Simulation summary

vdW-DF3-opt2 gives Ta2SnS4Se2 [P3m1] a density of states within about 0.2 eV of the Fermi level of 0.778 states/eV per atom. PET-OMat-S (machine-learned potential) gives SmAuO3 [Pm-3m] a volume of 14.1 Å³/atom.